First-principles data

At the r2SCAN on HSE06 geometries level, interstitial Ti in diamond cubic Si in Fd-3m (charge 0, spin 1, about C3v symmetry, nucleus: Si with 4 Si at 2.33 to 2.36 Å, 4.8 Å from the atom with the most spin, mean of 3 alike) (remark: the ground state is unsure; the isotropic part lacks core polarization) shows a ²⁹Si Fermi contact term of -15.1 MHz and a ²⁹Si anisotropic hyperfine parameter b (with A∥ = a + 2b) of -0.47 MHz. At the PBEsol on HSE06 geometries level, F on C's site next to Sc on Si's site in 4H-SiC in P63mc (4H polytype, charge +1, spin 1/2, on the hexagonal site of C and the quasi-cubic site of Si, about Cs symmetry, nucleus: Si with 4 C at 1.87 to 1.90 Å, 2.89 Å from the atom with the most spin) (remark: the isotropic part lacks core polarization) shows a ²⁹Si Fermi contact term of -36.6 MHz and a ²⁹Si anisotropic hyperfine parameter b (with A∥ = a + 2b) of -3.18 MHz. At the r2SCAN on HSE06 geometries level, substitutional technetium on the silicon site (Tc_Si) in quartz (O2Si) in P3221, no. 154 (charge 0, spin 1/2, about C2 symmetry, nucleus: Si with 4 O at 1.61 to 1.62 Å, 3.16 Å from the atom with the most spin, mean of 2 alike) (remark: the ground state is unsure; the isotropic part lacks core polarization) shows a ²⁹Si Fermi contact term of -22.2 MHz and a ²⁹Si anisotropic hyperfine parameter b (with A∥ = a + 2b) of -1.79 MHz.